Relaxed structures from a DFT study of these cases:
- bulk wurtzite Al0.86B0.14N; ordered alloy with zigzag chains of the rarer cation, stress-free
- bulk rock-salt TaN; stress-free
- a shorted capacitor of wurtzite Al0.86B0.14N (0001) between Ta-ended TaN(111) electrodes; 8 cation planes thick, ordered alloy with zigzag chains of the rarer cation, rock-salt TaN strained to fit the film, single domain

They can include metastable forms, forms that only their symmetry keeps from distorting, and reference structures, such as a clean host or a free molecule. Many lattices were held, and may come from another functional. Learned potentials proposed many of the starting structures, and made any amorphous part.

A periodic stack of film and electrode (48 Al, 8 B, 77 N and 28 Ta atoms), relaxed in r2SCAN+rVV10 with its third lattice vector free:
161
Lattice="8.0151 0 0 -4.021 6.9563 0 -0.5565 1.6874 30.16" pbc="T T T"
B 0.134 0.028 0.024
Al 2.318 1.922 0.026
Al -1.154 6.082 0.029
N 5.295 1.046 1.747
N 4.625 4.007 1.749
N -3.727 7.043 1.679
N -0.492 3.052 1.779
N 2.304 1.817 1.909
N 1.804 5.037 1.87
N -1.228 6.171 1.911
B 1.735 0.361 2.385
Al 7.059 1.335 2.354
Al 4.079 2.316 2.365
Al 1.253 3.334 2.395
Al -1.673 4.382 2.376
Al 3.567 5.431 2.368
Al 0.601 6.373 2.388
N 1.597 0.334 4.059
N 4.097 2.354 4.242
N -1.639 4.312 4.244
N 7.117 1.226 4.262
N 1.282 3.379 4.263
N 3.594 5.558 4.274
N 0.589 6.371 4.259
Al 5.31 1.034 4.811
Al 2.331 1.936 4.772
Al -0.449 2.993 4.807
Al 4.63 4.057 4.81
Al 1.826 5.086 4.789
Al -1.18 6.045 4.772
B -3.861 7.02 4.753
N -3.727 7.052 6.455
N 5.312 1.035 6.676
N 2.312 1.816 6.681
N -0.484 3.064 6.672
N 4.599 4.003 6.675
N 1.807 5.043 6.666
N -1.235 6.157 6.68
Al 7.079 1.339 7.204
Al 4.067 2.301 7.221
Al 1.272 3.329 7.208
Al -1.677 4.387 7.219
Al 3.564 5.452 7.197
Al 0.583 6.359 7.211
B -2.279 7.317 7.159
N -2.418 7.29 8.871
N 7.127 1.227 9.11
N 4.085 2.34 9.092
N 1.297 3.381 9.076
N -1.639 4.321 9.086
N 3.583 5.566 9.106
N 0.582 6.351 9.079
Al 5.304 1.018 9.633
Al 2.325 1.937 9.616
Al -0.437 3.007 9.632
Al 4.628 4.051 9.633
Al 1.818 5.08 9.633
Al -1.179 6.046 9.616
B -3.863 7.021 9.575
N -3.721 7.046 11.28
N 5.31 1.021 11.502
N 2.307 1.822 11.522
N -0.472 3.078 11.501
N 4.606 3.995 11.503
N 1.801 5.033 11.507
N -1.22 6.164 11.523
Al 7.066 1.361 11.985
Al 3.553 5.423 11.997
B -2.255 7.322 11.955
Al 4.075 2.293 12.07
Al 1.268 3.335 12.103
Al -1.675 4.387 12.073
Al 0.602 6.355 12.099
N -2.437 7.283 13.674
N 7.153 1.203 13.922
N 4.096 2.332 13.93
N -1.636 4.308 13.931
N 3.585 5.599 13.945
N 1.301 3.398 13.978
N 0.602 6.348 13.969
B 4.104 7.014 13.963
Al 2.334 1.942 14.489
Al 4.637 4.045 14.53
Al -1.176 6.031 14.485
Al 5.31 1.021 14.573
Al -0.442 2.999 14.568
Al 1.817 5.087 14.643
N -1.235 6.194 16.342
N 5.3 1.046 16.415
N 2.282 1.801 16.357
N -0.56 3.091 16.402
N 4.57 3.974 16.354
N 1.76 4.983 16.54
B -1.795 7.412 17.023
Al 4.014 2.273 17.119
Al -1.776 4.517 17.12
Al 1.146 3.246 17.159
Al 0.625 6.396 17.177
Al 3.438 4.962 17.43
Al 6.68 1.781 17.463
N -2.352 7.347 18.362
Ta 1.62 4.956 19.599
Ta 4.6 5.986 19.625
Ta -0.619 6.972 19.609
Ta 1.111 1.935 19.69
Ta 4.008 2.984 19.813
Ta -1.173 3.967 19.774
Ta 2.321 7.929 19.96
N 2.191 3.335 20.906
N 2.852 6.095 20.927
N 4.545 1.195 20.996
N -0.012 5.345 20.963
N -0.483 2.454 21.112
N 5.147 4.393 21.069
N -2.244 7.287 21.094
Ta 3.893 7.598 22.168
Ta 2.973 1.798 22.273
Ta 5.691 2.603 22.269
Ta 3.369 4.548 22.337
Ta 0.682 3.786 22.402
Ta -1.619 5.59 22.433
Ta 1.199 6.505 22.358
N 1.149 1.919 23.438
N 4.576 6.031 23.463
N -1.113 3.792 23.602
N -0.547 7.051 23.594
N 4.112 3.062 23.728
N 2.284 7.987 23.674
N 1.922 5.059 23.843
Ta 5.276 4.51 24.82
Ta 0.031 5.274 24.792
Ta 2.285 3.202 24.929
Ta -0.36 2.288 24.963
Ta 3.109 6.427 25.002
Ta -2.278 7.362 24.96
Ta 0.498 8.336 24.965
N 5.768 2.704 26.095
N 3.51 4.638 26.108
N 1.224 6.654 26.101
N -1.523 5.619 26.23
N 0.674 3.696 26.323
N 2.867 1.632 26.436
N -3.918 7.8 26.496
Ta 4.709 6.06 27.367
Ta 4.02 3.074 27.472
Ta -1.097 3.882 27.52
Ta 1.908 5.138 27.557
Ta -0.428 6.842 27.606
Ta 2.212 8.088 27.583
Ta 1.21 2.104 27.832
N 5.259 4.448 29.248
N 2.99 2.379 29.423
N 0.033 3.192 29.526
N -3.454 7.566 29.522
N 2.244 5.257 29.649
N -0.511 6.519 29.686
N 2.15 8.342 29.736
Al 4.831 2.68 30.004
Al 4 5.744 30.007
Al -1.002 4.775 30.055
Al 1.273 6.74 30.105
